Computed values

α-cristobalite SiO2(101) with a single-silanol density of 4.9 nm⁻², band of the Hf-O stretch of OH bonded to Hf and O (mixed with the skeletal bend at O bonded to Hf and O; one mode per cell) at the reacting site after the step O-HfCl3* + H2O2 → O-HfCl2(OOH)* + HCl (earlier: HfCl4 binds at O-H and loses Cl as HCl), 1.6 nm² cell / r2SCAN+rVV10 (remark: such values missed their lab check in r2SCAN+rVV10; the product may have lower forms; less sure, as it couples to atoms that were held) / harmonic frequency: 312 1/cm / harmonic frequency with H replaced by D: 304 1/cm